With GGA-PBEsol, we obtain for the orthorhombic Ta₃V₂C₅(001) surface (space group Immm) (d_slab = 23.0 Å) a mean NN distance of 2.135 Å, a slab thickness d between the centres of the outermost atoms of 21.36 Å and a closest atom–atom distance of 2.054 Å. With GGA-PBE, we obtain for the rhombohedral MoSiC₂(112̄0) surface (space group R3m) (d_slab = 4.7 Å) a mean NN distance of 1.879 Å, a slab thickness d between the centres of the outermost atoms of 3.331 Å and a closest atom–atom distance of 1.820 Å. Calculations on the orthorhombic SnGeO₄(100) surface (space group Pmn2₁) (d_slab = 7.7 Å) with GGA-PBEsol yield a mean NN distance of 1.902 Å, a slab thickness d between the centres of the outermost atoms of 6.682 Å and a closest atom–atom distance of 1.766 Å. With GGA-PBE, we obtain for the (11-20) surface of L11 PtCu (space group R-3m) (9.6 Å film) a mean NN distance of 2.615 Å, a slab thickness d between the centres of the outermost atoms of 8.023 Å and a closest atom–atom distance of 2.579 Å. Calculations on the (110) surface of NaAgCl2 (space group P4/mmm) (8.3 Å film) with GGA-PBEsol yield a mean NN distance of 2.722 Å, a slab thickness d between the centres of the outermost atoms of 5.732 Å and a closest atom–atom distance of 2.642 Å. With GGA-PBEsol, we obtain for the (110) surface of CoNi2Cu (space group Pmm2) (4.0 Å film) a mean NN distance of 2.365 Å, a slab thickness d between the centres of the outermost atoms of 2.154 Å and a closest atom–atom distance of 2.299 Å. Calculations on the trigonal Hf₂ZrC₃(101̄0) surface (space group P3̄m1) (d_slab = 8.6 Å) with GGA-PBE yield a mean NN distance of 2.196 Å, a slab thickness d between the centres of the outermost atoms of 7.186 Å and a closest atom–atom distance of 2.128 Å. With GGA-PBEsol, we obtain for the (010) surface of ZrTiSiGe (space group P21/m) (7.4 Å film) a mean NN distance of 2.543 Å, a slab thickness d between the centres of the outermost atoms of 5.872 Å and a closest atom–atom distance of 2.468 Å. With r²SCAN, we obtain for the orthorhombic Hg₂ZnTeS₂(100) surface (space group Imm2) (d_slab = 4.3 Å) a mean NN distance of 2.389 Å, a slab thickness d between the centres of the outermost atoms of 3.179 Å and a closest atom–atom distance of 2.270 Å. With GGA-PBEsol, we obtain for the (001) surface of TiGe2O6 (space group C2) (11.6 Å film) a mean NN distance of 1.760 Å, a slab thickness d between the centres of the outermost atoms of 9.258 Å and a closest atom–atom distance of 1.740 Å. With GGA-PBEsol, we obtain for the trigonal Te(101̄1) surface (space group P3₁21) (d_slab = 9.5 Å) (remark: doubtful) a mean NN distance of 2.888 Å and a closest atom–atom distance of 2.864 Å. Calculations on the (100) surface of CsMoFeP2 (space group I-4m2) (7.9 Å film) with GGA-PBE yield a mean NN distance of 2.573 Å, a slab thickness d between the centres of the outermost atoms of 5.962 Å and a closest atom–atom distance of 2.187 Å.